Q: What does DFT (r2SCAN) give for the (010) surface of Ga2GeO4 [Ama2] (ending in 2 Ga over 3 O, from the bulk band edges)?
A: The ionization potential is 6.41 eV.

Task: estimate the hybrid DFT (HSE06) result for the (110) surface of Pb3ZrTi2O9 [Pmm2] (ending in half a plane of O over PbTiO, 2 O and PbZrO, from the bulk band edges).
Answer: ionization potential 6.53 eV